Calculated properties

compound; case; method; remark; result
clean Mo(110); "reaction [C2H5O]* + MoO2Cl2 → Cl* + [C2H5O]MoO2Cl* at a full inhibitor layer of ethanol (bound by EtOH → C2H5O* + ½ H2; 5.9 per nm²), 1.54 nm² periodic slab, gas held at 10 Pa"; transition-state theory on r2SCAN+rVV10; "not checked against measurements; from a constrained structure, not a true saddle; other bonds change too; the adsorbed precursor is ionized, so this holds only at about one per cell; the separated products may be too high; the top may be a constrained point on the way into the layer; with estimated vibrations"; "log10 of the site-normalized net reaction rate in s⁻¹ at 250 °C, with competing channels neglected 4.2; log10 of the site-normalized net reaction rate in s⁻¹ at 400 °C, with competing channels neglected 3.7; log10 of the site-normalized net reaction rate in s⁻¹ at 550 °C, with competing channels neglected 3.1"
amorphous Al₂O₃ with 7.2 OH/nm²; "reaction O-H* + Ru(EtCp)2 → O-Ru(EtCp)* + EtCpH (Ru(EtCp)2 = bis(ethylcyclopentadienyl)ruthenium) at a full inhibitor layer of ethanol (bound by EtOH + OH* → C2H5O* + H2O; 5.4 per nm²), 1.11 nm² periodic slab, gas held at 10 Pa"; transition-state theory on ωB97M-V//r2SCAN+rVV10; "not checked against measurements; a higher saddle may lie on the way; from a constrained structure, not a true saddle; one patch of a glass that a learned potential made; the slab has a lower form; with estimated vibrations"; "log10 of the site-normalized net reaction rate in s⁻¹ at 150 °C, with competing channels neglected -47.1; log10 of the site-normalized net reaction rate in s⁻¹ at 250 °C, with competing channels neglected -38.5; log10 of the site-normalized net reaction rate in s⁻¹ at 350 °C, with competing channels neglected -32.7"
pristine (100) surface of TiN; "reaction MoCl5 → MoCl4* + Cl* at a full inhibitor layer of CF3COOH (bound by CF3COOH → C2O2F3* + ½ H2; 5.6 per nm²), 1.78 nm² periodic slab, gas held at 10 Pa"; transition-state theory on rev-vdW-DF2//r2SCAN+rVV10; "not checked against measurements; from a constrained structure, not a true saddle; the final products' energy is unknown; with estimated vibrations"; "log10 of the site-normalized net reaction rate in s⁻¹ at 250 °C, with competing channels neglected -29.9; log10 of the site-normalized net reaction rate in s⁻¹ at 400 °C, with competing channels neglected -23.7; log10 of the site-normalized net reaction rate in s⁻¹ at 550 °C, with competing channels neglected -19.8"
Ru(0001) surface covered by disordered RuO₂ with 3.8 OH/nm² (Ru native-oxide model); "reaction O-[C3H9Si]* + MoCl5 → O-MoCl4* + [C3H9Si]Cl at a full inhibitor layer of (dimethylamino)trimethylsilane (bound by SiMe3(NMe2) + H* → SiC3H9* + C2H7N; 2.5 per nm²), less one molecule per cell,, 1.57 nm² periodic slab, gas held at 10 Pa"; transition-state theory on r2SCAN+rVV10; "not checked against measurements; a surface atom is drawn up, over an unknown barrier; an unconfirmed saddle; its electronic state is in doubt; one patch of a glass that a learned potential made; other bonds change too; with estimated vibrations"; "log10 of the site-normalized net reaction rate in s⁻¹ at 250 °C, with competing channels neglected -9.4; log10 of the site-normalized net reaction rate in s⁻¹ at 400 °C, with competing channels neglected -7.7; log10 of the site-normalized net reaction rate in s⁻¹ at 550 °C, with competing channels neglected -6.6"